First-principles data

r²SCAN run on cubic NiRhCuAl (F-43m, #216) finished: mean net atomic charge of Ni from Bader analysis = -0.54 e, mean net atomic charge of Rh from Bader analysis = -1.48 e, mean net atomic charge of Cu from Bader analysis = 0.07 e, mean net atomic charge of Al from Bader analysis = 1.94 e
r²SCAN+U run on Rb3BaNi2F9 (P-3m1) finished: mean net atomic charge of Rb from Bader analysis = 0.90 e, mean net atomic charge of Ba from Bader analysis = 1.69 e, mean net atomic charge of Ni from Bader analysis = 1.48 e, mean net atomic charge of F from Bader analysis = -0.82 e
r²SCAN+rVV10 run on Ba2NiCuSb2 (P-6m2) finished: mean net atomic charge of Ba from Bader analysis = 1.28 e, mean net atomic charge of Ni from Bader analysis = -0.40 e, mean net atomic charge of Cu from Bader analysis = -0.24 e, mean net atomic charge of Sb from Bader analysis = -0.96 e
r²SCAN run on monoclinic Hf3CoTe (P21/m, #11) finished: mean net atomic charge of Hf from Bader analysis = 1.06 e, mean net atomic charge of Co from Bader analysis = -1.69 e, mean net atomic charge of Te from Bader analysis = -1.49 e
r²SCAN run on trigonal TiTa3C2As2 (P3m1, #156) finished: mean net atomic charge of Ti from Bader analysis = 1.57 e, mean net atomic charge of Ta from Bader analysis = 1.62 e, mean net atomic charge of C from Bader analysis = -2.01 e, mean net atomic charge of As from Bader analysis = -1.21 e
r²SCAN run on monoclinic Ca2AgGa3 (Cm, #8) finished: mean net atomic charge of Ca from Bader analysis = 1.37 e, mean net atomic charge of Ag from Bader analysis = -0.89 e, mean net atomic charge of Ga from Bader analysis = -0.61 e
r²SCAN+rVV10 run on RbKGeSeS2 (C2/m) finished: mean net atomic charge of Rb from Bader analysis = 0.83 e, mean net atomic charge of K from Bader analysis = 0.83 e, mean net atomic charge of Ge from Bader analysis = 1.30 e, mean net atomic charge of Se from Bader analysis = -0.93 e, mean net atomic charge of S from Bader analysis = -1.01 e
r²SCAN run on orthorhombic Hf6NbIn5 (Cmmm, #65) finished: mean net atomic charge of Hf from Bader analysis = 0.79 e, mean net atomic charge of Nb from Bader analysis = -0.33 e, mean net atomic charge of In from Bader analysis = -0.88 e
r²SCAN run on orthorhombic TaWMo2 (Immm, #71) finished: mean net atomic charge of Ta from Bader analysis = 0.66 e, mean net atomic charge of W from Bader analysis = -0.45 e, mean net atomic charge of Mo from Bader analysis = -0.11 e
r²SCAN run on tetragonal BiPd2O4 (I41/a, #88) finished: mean net atomic charge of Bi from Bader analysis = 2.07 e, mean net atomic charge of Pd from Bader analysis = 0.99 e, mean net atomic charge of O from Bader analysis = -1.01 e
r²SCAN run on La12MgCu5 (Immm) finished: mean net atomic charge of La from Bader analysis = 0.68 e, mean net atomic charge of Mg from Bader analysis = -1.02 e, mean net atomic charge of Cu from Bader analysis = -1.43 e
r²SCAN run on tetragonal Ni5Zn2Ge (I4/mmm, #139) finished: mean net atomic charge of Ni from Bader analysis = -0.13 e, mean net atomic charge of Zn from Bader analysis = 0.23 e, mean net atomic charge of Ge from Bader analysis = 0.17 e
r²SCAN run on Ni5GaP (P4/mmm) finished: mean net atomic charge of Ni from Bader analysis = -0.02 e, mean net atomic charge of Ga from Bader analysis = 0.45 e, mean net atomic charge of P from Bader analysis = -0.34 e
r²SCAN run on cubic MgHfRuIr (F-43m, #216) finished: mean net atomic charge of Mg from Bader analysis = 1.60 e, mean net atomic charge of Hf from Bader analysis = 1.67 e, mean net atomic charge of Ru from Bader analysis = -1.23 e, mean net atomic charge of Ir from Bader analysis = -2.04 e
r²SCAN run on monoclinic Zr2(PO4)2(SeO4) (Cc, #9) finished: mean net atomic charge of Zr from Bader analysis = 2.82 e, mean net atomic charge of P from Bader analysis = 3.92 e, mean net atomic charge of Se from Bader analysis = 3.14 e, mean net atomic charge of O from Bader analysis = -1.38 e
r²SCAN+rVV10 run on LiCl5 (Cm) finished: mean net atomic charge of Li from Bader analysis = 0.90 e, mean net atomic charge of Cl from Bader analysis = -0.18 e
r²SCAN+rVV10 run on Sn6P2Se3S (C2/m) finished: mean net atomic charge of Sn from Bader analysis = 0.93 e, mean net atomic charge of P from Bader analysis = -0.99 e, mean net atomic charge of Se from Bader analysis = -0.86 e, mean net atomic charge of S from Bader analysis = -1.02 e
r²SCAN run on monoclinic PdAgZn2 (P2/m, #10) finished: mean net atomic charge of Pd from Bader analysis = -0.52 e, mean net atomic charge of Ag from Bader analysis = -0.26 e, mean net atomic charge of Zn from Bader analysis = 0.39 e
r²SCAN+rVV10 run on monoclinic K6AuCl5 (C2/m, #12) finished: mean net atomic charge of K from Bader analysis = 0.84 e, mean net atomic charge of Au from Bader analysis = -0.78 e, mean net atomic charge of Cl from Bader analysis = -0.85 e
r²SCAN run on tetragonal La2Ag3Ga4Al (P-4m2, #115) finished: mean net atomic charge of La from Bader analysis = 1.54 e, mean net atomic charge of Ag from Bader analysis = -0.77 e, mean net atomic charge of Ga from Bader analysis = -0.41 e, mean net atomic charge of Al from Bader analysis = 0.86 e
r²SCAN run on BaNi3 (P63/mmc) finished: mean net atomic charge of Ba from Bader analysis = 1.16 e, mean net atomic charge of Ni from Bader analysis = -0.39 e
r²SCAN run on bazirite (BaZrSi3O9) finished: mean net atomic charge of Ba from Bader analysis = 1.71 e, mean net atomic charge of Zr from Bader analysis = 2.78 e, mean net atomic charge of Si from Bader analysis = 3.33 e, mean net atomic charge of O from Bader analysis = -1.61 e
r²SCAN+rVV10 run on orthorhombic CsLi2BrCl2 (Cmcm, #63) finished: mean net atomic charge of Cs from Bader analysis = 0.88 e, mean net atomic charge of Li from Bader analysis = 0.89 e, mean net atomic charge of Br from Bader analysis = -0.88 e, mean net atomic charge of Cl from Bader analysis = -0.89 e
r²SCAN+rVV10 run on rhombohedral Cs4SrSn3Se9 (R3, #146) finished: mean net atomic charge of Cs from Bader analysis = 0.80 e, mean net atomic charge of Sr from Bader analysis = 1.53 e, mean net atomic charge of Sn from Bader analysis = 1.25 e, mean net atomic charge of Se from Bader analysis = -0.94 e